DFT results

B3LYP-D4/C-PCM run on second transition state in the aqueous cleavage of the Si-C bond of Si(OSiH3)(OH)2-CH3 (a cluster model of a low-k organosilicate) by F⁻, 3 further explicit waters, etchant at 1 mol/L, associative path; at this point: Si-C breaks and H transfer finished: Si-C distance (bond to the leaving group) = 2.526 Å, magnitude of the imaginary frequency = 1152 cm-1
rev-vdW-DF2 run on WOCl4* + Si* -> WOCl3* + SiCl* step on the Si-terminated tetragonal WSi2(112) slab (remark: this method missed its lab check; the saddle has no imaginary mode on a rigid slab; the barrier may be far too high, as the path may not begin at the reactant's lowest pose) finished: activation barrier from the separately adsorbed reactants = 0.46 eV
RPBE//rev-vdW-DF2 run on decomposition CH3C(CH2)NC(CH3)NC(CH3)CH3* → CH3C(CH2)NC(CH3)NC(CH2)CH3* + H* over Ni-terminated δ-Ni2Si(100), indexed with b < a < c (remark: not checked against measurements) finished: reaction energy (each species adsorbed separately) = -0.19 eV
HSE06 on r2SCAN+rVV10 geometries run on antipolar Pbca HfO2 co-doped with 3.12% Y and 3.12% Gd on the cation sublattice and charge-compensated by 1.56% vacancies on the O sublattice, stress-free, one quasi-random Hf30YGdO63 cell (remark: not checked against measurements; 4f levels left out) finished: computed band gap (counting any defect levels) = 5.04 eV
optB88-vdW//rev-vdW-DF2 run on Al(CH3)I adsorbed on Al-terminated Al3Ta(110) (remark: the same calculation in rev-vdW-DF2 missed its lab check) finished: formation energy (against Al(s), CH4(g), HI(g) and H2(g)) = -1.59 eV
HSE06 on r2SCAN geometries run on amorphous In-Zn oxide (In:Zn = 1:1), O atom (neighbours Zn at 1.90 Å (which has 4 O), Zn at 1.96 Å (4 O), In at 2.18 Å (5 O), In at 2.44 Å (6 O); 1.56 Å from the defect) at an O vacancy (charge +2; the missing O was bonded to 3 In and 2 Zn; nearest metals In at 2.0 Å, In at 2.4 Å, Zn at 2.5 Å, Zn at 2.7 Å and In at 2.7 Å) (remark: such values missed their lab check; a learned potential made the glass) finished: quadrupole coupling C_Q of ¹⁷O = 1.48 MHz, field-gradient asymmetry η = 0.43
r2SCAN on r2SCAN+rVV10 geometries run on Mo(110), with half a layer of O in threefold hollows (2×1), C atom (bonded to 3 H and C; one of 2 alike) of intact adsorbed 3-hexyne, coverage 0.89 per nm² (remark: a bond of the surface opens) finished: Bader charge of C (ground state) = 0.01 e, Bader charge of C (with the core hole, counting its charge) = -1.08 e, adsorbate's gain of Bader electrons with the core hole (which overstates the charge transfer) = 0.47, range of the initial-state C 1s shifts over the like atoms (highest less lowest) = 0.09 eV
HSE06 (relaxed in HSE06) run on Cl_O in amorphous In-Ga-Zn-O (In:Ga:Zn = 2:3:1), at an O site originally bonded to Ga at 1.94 Å, Ga at 2.06 Å, In at 2.23 Å, In at 2.37 Å (remark: a learned potential made the glass; not checked against measurements; one site in one model; includes a lasting rearrangement of the glass) finished: transition level below conduction band (+1/-1) = -0.03 eV
transition-state theory on rev-vdW-DF2//r2SCAN+rVV10 run on bare Cu(111) slab, reaction Mo(NMe2)4 → Mo(NMe2)3* + NMe2* (Mo(NMe2)4 = tetrakis(dimethylamido)molybdenum), 0.88 nm² cell, gas at 10 Pa (remark: this method missed its lab check on sticking probabilities; crowded by its periodic images; the saddle may be that of another motion) finished: log10 of the rate constant of the reaction from the adsorbed state in s⁻¹ (250 °C) = 8.5
DD-RSH-CAM run on gallium nitride, selenium at the nitrogen position (Se(N)) finished: distance from the Se atom to its nearest neighbour, Ga (charge +1) = 2.31 Å, displacement of the Se atom from the lattice site (charge +1) = 0.08 Å
ωB97M-V//ωB97X-D3(BJ) run on dissociation of IrHCl⁻ into IrH⁻ and Cl in the gas phase (remark: not checked against measurements; unsure, as CCSD(T) disagrees) finished: dissociation energy at 0 K = 4.99 eV
PBE0-D3(BJ)/SMD//B3LYP-D4 run on Si-O bond breaking by acid hydrolysis (H3O⁺, aqueous) in the Si(OSiH3)3-OH cluster model of SiO2, 3 further explicit waters, etchant at 1 mol/L, associative path (remark: this method missed its lab check; probably too high, as the hydronium must stay beside the bond) finished: Gibbs energy barrier at 25 °C (largest rise from the reactants or any minimum reached first) = 81.4 kJ/mol, log10 of the Eyring rate per bond in s⁻¹ (25 °C, 1 mol/L of etchant) = -1.5